A (10-10)-oriented surface of CoPd (P-3m1) (9.1 Å thick layer) was studied in PBE+rVV10L (remark: doubtful: it includes the strain energy of another functional's geometry), where its surface energy γ equals 1.90 J/m^2.
A (101)-oriented surface of ordered Na2S0.5Se0.5 (P4/mmm) (15.3 Å thick layer) was studied in GGA-PBE (remark: doubtful: it includes the strain energy of another functional's geometry), where its surface energy γ equals 0.22 J/m^2.
Within GGA-PBEsol, a (001)-oriented surface of Ca2CuO3 (dicalcium cuprate) (Immm) (18.1 Å thick layer) is found to have a surface energy γ of 0.87 J/m^2.
The (10-10) surface of δ′-NbN (P63/mmc) (7.7 Å film) was studied in r²SCAN (remark: doubtful: it includes the strain energy of another functional's geometry), where its surface energy γ equals 2.32 J/m^2.